Computed values

[DFT-HSE06] Sr2MnO3 [Immm]: ΔHf = -2.42 eV/atom
[DFT-PBEsol] CaZn2Ag2 [I4/mmm]: ΔHf = -0.20 eV/atom